Calculated properties

r2SCAN meta-GGA predicts that an O atom (bonded to 2 Ga and 2 Zn; 3.73 Å from the defect) at an O vacancy holding one H (charge -1; as H on metal; the missing O was bonded to 3 Ga; nearest metals Ga at 1.6 Å, Ga at 1.8 Å, Ga at 2.1 Å, Ga at 3.4 Å and Ga at 3.6 Å) in amorphous oxide with a metal composition of In:Ga:Zn = 1:3:2 (remark: such values missed their lab check; a learned potential made the glass; metals trap two of the electrons, and in HSE06 such forms are almost never as stable as charge +1) has a quadrupole coupling C_Q of ¹⁷O of -3.91 MHz and a field-gradient asymmetry η of 0.59. HSE06 on r2SCAN geometries gives an O atom (bonded to 3 In and 1 Ga; 2.84 Å from the defect) at an O vacancy (charge +2; the missing O was bonded to 1 In, 1 Ga and 1 Zn; nearest metals Ga at 2.2 Å, In at 2.3 Å, Zn at 2.3 Å, Zn at 2.7 Å and Zn at 3.2 Å) in InGaZnO4 quenched into the amorphous state at 3 K ps⁻¹ (remark: such values missed their lab check; a learned potential made the glass) a quadrupole coupling C_Q of ¹⁷O of -2.55 MHz.